1. orthorhombic CaZn2WN4 [Pmn2_1]: HSE06 high-frequency dielectric constant ε∞ 5.47, real part of the refractive index 2.34, birefringence δ 0.036, below-bandgap Fresnel reflectance 0.161, αel 15.4 Å³ per formula unit
2. monoclinic BaSr5Te6 [C2/m]: r2SCAN and r2SCAN+rVV10 high-frequency dielectric constant ε∞ 5.38, ε0 − ε∞ 5.06, real part of the refractive index 2.32, birefringence δ 0.001, below-bandgap Fresnel reflectance 0.158, αel 64.7 Å³ per formula unit
3. tetragonal RbAgO [I4/mmm]: r2SCAN high-frequency dielectric constant ε∞ 3.56, ε0 − ε∞ 2.49, real part of the refractive index 1.89, birefringence δ 0.211, below-bandgap Fresnel reflectance 0.094, αel 8.03 Å³ per formula unit
4. wolframite-type FeVO4 [P2/c]: r2SCAN+U and HSE06 high-frequency dielectric constant ε∞ 7.09, ε0 − ε∞ 30.2, real part of the refractive index 2.66, birefringence δ 0.365, below-bandgap Fresnel reflectance 0.206, αel 9.52 Å³ per formula unit
5. rhombohedral Sr2BiScO6 [R-3]: HSE06 high-frequency dielectric constant ε∞ 4.09, real part of the refractive index 2.02, birefringence δ 0.023, below-bandgap Fresnel reflectance 0.115, αel 16.8 Å³ per formula unit
6. Mg2ZnSnF8 [Cmmm]: HSE06 high-frequency dielectric constant ε∞ 2.43, real part of the refractive index 1.56, birefringence δ 0.061, below-bandgap Fresnel reflectance 0.048, αel 11.9 Å³ per formula unit
7. Sr5Zr3F22 [P21212]: r2SCAN high-frequency dielectric constant ε∞ 2.42, ε0 − ε∞ 7.94, real part of the refractive index 1.56, birefringence δ 0.035, below-bandgap Fresnel reflectance 0.047, αel 31.1 Å³ per formula unit
8. rhombohedral K4ZnP2 [R-3m]: r2SCAN and r2SCAN+rVV10 high-frequency dielectric constant ε∞ 4.24, ε0 − ε∞ 3.39, real part of the refractive index 2.06, birefringence δ 0.320, below-bandgap Fresnel reflectance 0.120, αel 29.1 Å³ per formula unit